harmonic transition-state theory on RPBE//rev-vdW-DF2 predicts that the reaction Al(CH3)2* + MoF5* → Al(CH3)2F* + MoF4* on Mo(110) (remark: only an estimate, as no saddle converged) has a common logarithm of the rate constant of the forward reaction in s⁻¹ per site, at 200 °C and unit coverages of 9.8, a common logarithm of the rate constant of the forward reaction in s⁻¹ per site, at 300 °C and unit coverages of 10.3 and a common logarithm of the rate constant of the forward reaction in s⁻¹ per site, at 400 °C and unit coverages of 10.6. harmonic transition-state theory on r2SCAN+rVV10//rev-vdW-DF2 predicts that AlClF$_2$(ads) → AlClF(ads) + F(ads) on RhAl(110) with mixed Al/Rh termination (remark: the same calculation in rev-vdW-DF2 missed its lab check on barriers) has a decadic logarithm of the forward rate coefficient in s⁻¹ at 200 °C of 5.6, a decadic logarithm of the forward rate coefficient in s⁻¹ at 300 °C of 7.0, a decadic logarithm of the forward rate coefficient in s⁻¹ at 400 °C of 7.9, a log10 of the reverse rate constant in s⁻¹ at 300 °C, per site at unit coverages of 11.3 and a common logarithm of the reaction probability per molecule striking the surface from the gas at 300 °C of 0.0. harmonic transition-state theory on r2SCAN+rVV10//rev-vdW-DF2 gives the reaction Ru(Me-amd)2(CO)* → Ru(Me-amd)(CO)* + Me-amd* on Ru(10-15) (Me-amd: N,N'-dimethylacetamidinate) (remark: the same calculation in rev-vdW-DF2 missed its lab check on barriers; the barrier may be too low, as DFT didn't follow the whole path) a decadic logarithm of the forward rate coefficient in s⁻¹ at 200 °C of 12.4, a decadic logarithm of the forward rate coefficient in s⁻¹ at 300 °C of 12.5, a decadic logarithm of the forward rate coefficient in s⁻¹ at 400 °C of 12.5 and a log10 of the reverse rate constant in s⁻¹ at 300 °C, per site at unit coverages of 4.7. harmonic transition-state theory on RPBE//rev-vdW-DF2 gives the splitting of surface-bound HF into adsorbed fluorine and hydrogen atoms on Rh(211) a decadic logarithm of the forward rate coefficient in s⁻¹ at 200 °C of 7.7, a decadic logarithm of the forward rate coefficient in s⁻¹ at 300 °C of 8.5, a decadic logarithm of the forward rate coefficient in s⁻¹ at 400 °C of 9.1, a log10 of the reverse rate constant in s⁻¹ at 300 °C, per site at unit coverages of 4.5 and a common logarithm of the reaction probability per molecule striking the surface from the gas at 300 °C of -4.9.